{"formula": "Sr₆Al₇O₁₆F", "sg": "I4̄2d, no. 122", "xc": "r²SCAN", "electron mass (in the ab plane) [m_e]": 0.54, "electron mass (along c) [m_e]": 0.58}
{"formula": "RbSeO₂F", "sg": "P2₁/m, no. 11", "xc": "r²SCAN", "electron mass (along a) [m_e]": 0.46, "electron mass (along b) [m_e]": 5.9}
{"formula": "Na3InCr2S6", "sg": "C2/m", "xc": "r²SCAN", "electron mass (along [101]) [m_e]": 1.3, "electron mass (along b) [m_e]": 2.5, "electron mass (at 4° from [10−1]) [m_e]": 2.9}
{"formula": "C₁₃H₂₄ClNO", "sg": "P1̄, no. 2", "xc": "r2SCAN+rVV10", "electron mass (at 7° from a) [m_e]": 12, "electron mass (at 17° from [1−1−1]) [m_e]": 37, "electron mass (at 2° from [01−1]) [m_e]": 44}